DFT (r2SCAN) gives solute Zn atoms in cubic ZrN in Fm-3m (chemical potentials bounded by the elemental phases or spontaneous vacancy formation, competing compounds not considered) (remark: this method missed its lab check) an equilibrium activation energy of diffusion by N vacancies, from its most stable site (Zr-rich) of 2.96 eV and an equilibrium activation energy of diffusion by N vacancies, from its most stable site (N-rich) of 9.48 eV.